DFT results

YB6 [#221] by r²SCAN => density of electronic states g(E) within roughly 0.4 eV on either side of the Fermi level 0.121 states/eV per atom
(100)-oriented SrCa2Pd2 surface [#127], 15.8 Å thick layer by WC => density of electronic states g(E) within roughly 0.2 eV on either side of the Fermi level 0.336 states/eV per atom
(001)-oriented beta-Mn-type Mo3Al2C surface, 6.8 Å thick layer by rMS-RPBEl => calculated E_gap 0.00 eV; vs experiment: bulk Mo3Al2C (β-Mn type, P4332): band gap 0 eV (a metal, no gap)
Ga2AlAs3 [#5] by HSE03 => calculated minimum direct band gap 1.578 eV
Fe3CoNi12 [#123], Ni-site Cu (site 1 of 5), 8.33% Cu doping by r2SCAN+rVV10 => density of electronic states g(E) within roughly 0.4 eV on either side of the Fermi level 0.746 states/eV per atom, spin polarization P close to the Fermi level -62.83 %, M_tot per cell 19.22 μ_B, largest atomic spin magnetic moment 3.206 μ_B
Sn2GeS2Se4, Sn-site Bi in a sheet, 25% Bi doping by r²SCAN (remark: doubtful) => M_tot per cell 0.333 μ_B, largest atomic spin magnetic moment 0.049 μ_B
(001)-oriented orthorhombic perovskite ScCrO3 surface, 5.0 Å thick layer by rigid-ion Morse (force field) (remark: not the ground state) => specific surface energy 2.40 J m⁻²
BaBePH [P3m1] by HISS => calculated minimum direct band gap 3.085 eV
Ca4IrO6 [R-3c], Si substituting for O, 1 in 24 by r²SCAN => substitutional energy 5.08 eV
CoAgCu [#10] by r²SCAN => net magnetization 0.63 μB per atom
Au2AgIn2Sn [#115], neutral In antisite on the Ag site, pure-element reservoirs, 24-atom supercell by optB88-vdW (remark: doubtful: it includes the strain energy of another functional's geometry) => formation energy -0.60 eV
(11-20)-oriented CaHSBr surface [#186], 8.7 Å thick layer by HSE06 => calculated minimum direct band gap 5.174 eV
MgRh2PdB [#123], neutral Rh antisite on the Mg site, 30 atoms per supercell by r²SCAN => density of electronic states g(E) within roughly 0.4 eV on either side of the Fermi level 0.724 states/eV per atom
Sr3Mg2Au4Ga2 [#164], neutral vacant Sr site (next to 6 Au, 3 Ga and 3 Mg), 44 atoms per supercell by r2SCAN+SOC => density of electronic states g(E) within roughly 0.4 eV on either side of the Fermi level 0.464 states/eV per atom
Mg2CdZnTe4 [R3m] by HSE06 => calculated largest energy gap near the Fermi level 2.065 eV, calculated energy of the lowest unoccupied state relative to the highest occupied state 2.065 eV
(001)-oriented Ni4CuSe8 surface [#216], 14.8 Å thick layer by HSE06 => density of electronic states g(E) within roughly 0.2 eV on either side of the Fermi level 0.258 states/eV per atom
Na2ReI6 [P-31m] by PBEsol (remark: not the ground state; doubtful) => electron band mass 0.91 m_e
TiMo2Si2C5 [R3m], V substituting for Ti, 1 in 4 by r2SCAN+SOC => density of electronic states g(E) within roughly 0.4 eV on either side of the Fermi level 0.360 states/eV per atom
Mn2FePdNi8 [Amm2], neutral Ni vacancy (site 4 of 5), 24-atom cell by WC => density of electronic states g(E) within roughly 0.4 eV on either side of the Fermi level 1.004 states/eV per atom, spin polarization P close to the Fermi level -17.39 %, M_tot per cell 29.12 μ_B, largest atomic spin magnetic moment 3.377 μ_B
Mg4La3 [#139], neutral vacant La site (next to 8 La and 4 Mg), 35 atoms per supercell by r²SCAN => density of electronic states g(E) within roughly 0.4 eV on either side of the Fermi level 0.935 states/eV per atom
Hg3Zn4Te7 [#1] by HSE06 => calculated largest energy gap near the Fermi level 1.023 eV, calculated energy of the lowest unoccupied state relative to the highest occupied state 1.023 eV
(100)-oriented Y5PtSe4 surface [#139], 4.0 Å thick layer by HSE06 => WF 3.14 eV
B2CS [I-42d] by PBEsol => formation energy from the elements -0.25 eV/atom
PtNi7Ge5Si3 [Pm] by HISS => density of electronic states g(E) within roughly 0.4 eV on either side of the Fermi level 0.202 states/eV per atom
(101)-oriented Zr4AuGa surface [#124], 6.3 Å thick layer by r2SCAN+SOC => WF 3.67 eV
(100)-oriented WCo2Ni surface [#119], 7.1 Å thick layer by r²SCAN => specific surface energy 3.01 J m⁻²
WTi2SiC4 [Pm] by r²SCAN => volume per atom 12.3 Å³/atom
VRuRhZn [#216], vanadium-site Mo, 1 in every 8 substituted by r2SCAN+D3(BJ)-ATM => substitutional energy 1.41 eV
(010)-oriented Sn2Ge3Te5 surface [#8], 8.5 Å thick layer by vdW-DF3-opt2 (remark: doubtful: it includes the strain energy of another functional's geometry) => specific surface energy 0.39 J m⁻²
MgCdSi2P4 [#82], Si-site B (site 1 of 2), 1 in every 8 substituted by r²SCAN => substitutional energy 1.77 eV
Zr4FeRu3Co16 [P-43m] by PBEsol => volume per atom 12.4 Å³/atom
In2GaAl5N8 [Cm], neutral N vacancy (site 8 of 8), 32-atom cell by r²SCAN => mean outward NN displacement Δr around the defect -0.029 Å, max. displacement of host atoms 0.107 Å